First-principles data

Crystal & Symmetry & Theory & Remark & Highest Γ-point phonon frequency [1/cm] \\
\hline
ordered InTe0.5Se0.5 & P-3m1, #164 & SevenNet-0+D3(BJ) (machine-learned potential) & without LO-TO splitting & 219 \\
NiRh2Cs2S4 & Fmmm, #69 & DFT-r2SCAN & doubtful; without LO-TO splitting & 384 \\
Ga2InAs2Sb & Cm, #8 & PET-OMat-S (machine-learned potential) & without LO-TO splitting & 241 \\
BaAgSi & P213 & DFT-PBEsol & without LO-TO splitting & 299 \\
Ga2Ru2La2C & C2/m, #12 & DFT-PBEsol & without LO-TO splitting & 846 \\
Cu2Sb2Se5 & C2/m, #12 & vdW-DF2 & without LO-TO splitting & 190 \\
NbTiHf2N4 & I-4m2, #119 & MACE-MPA-0 (machine-learned potential) & without LO-TO splitting & 529 \\
InCuY4 & P2_1/m, #11 & PET-MAD-S 1.6 (machine-learned potential) & without LO-TO splitting & 187 \\
Sn2Ga3FeSc3 & P-62m, #189 & DFT-PBEsol & without LO-TO splitting & 254 \\
IrCaB & C2/m, #12 & DFT-PBEsol & without LO-TO splitting & 874 \\
ZnAg2La3 & P4/mmm, #123 & PET-OMAD-S (machine-learned potential) & doubtful: it relaxed to a cell whose proportions differ from the given one's by over 8%; without LO-TO splitting & 121 \\
Sn2AuNi2 & P3m1, #156 & SevenNet-0 (machine-learned potential) & without LO-TO splitting & 200 \\